hydroxylated monoclinic HfO2(-111), with 2.3 terminal OH and 2.3 bridging OH per nm², surface Hf atom (bonded to 6 O, and to F of the adsorbate; 1.9 Å below the adsorbate-free surface's top heavy atom) beside intact adsorbed hexafluoroacetylacetone (enol), coverage 0.76 per nm²
functional: PBEsol ΔSCF on r²SCAN+rVV10 geometries
remark: its lab check passed, but had no case like this; its calibration, in a metal, may not carry over; at best metastable, as a reacted form is lower; a bond of the surface opens; less sure for a transition metal in a compound
core-level Hf 4f7/2 binding energy (from the vacuum level of the adsorbate-free surface, calibrated to one measured line): 21.19 eV